DFT results

crystal, symmetry, case, method, remark, result
tetragonal InGa₂Te₄, I4̄2m, "(101) facet, 16.3 Å film", rev-vdW-DF2, -, work function 5.22 eV
tetragonal HfPd₂Cu, I4/mmm, -, GGA-PBEsol, -, bulk modulus 187 GPa
cubic Rb₂WBr₆, Fm3̄m, "(111) facet, 11.9 Å film", GGA-PBEsol, -, surface energy 0.08 J/m2
tetragonal LaPtGa₃, I4mm, "(100) facet, 6.5 Å film", GGA-PBEsol, -, surface energy 1.29 J/m2
Mo3Te4, R-3, "Cd substituting for Mo, 1 in 12", PET-OMat-S (machine-learned potential), -, substitution energy 1.55 eV
Cu4Sb4Se3STe4, Pm, -, rev-vdW-DF2, doubtful: the gap is so narrow that the bands may be inverted, hole mass (harmonic mean over directions) 0.501 m_e
hexagonal MgCdZnO₃, P6₃mc, "neutral Zn self-interstitial (Znᵢ), 48-atom cell, from the pure elements", r²SCAN, -, formation energy 2.20 eV
orthorhombic La₃InGa, Fmmm, -, GGA-PBEsol, -, volume 28.8 Å³/atom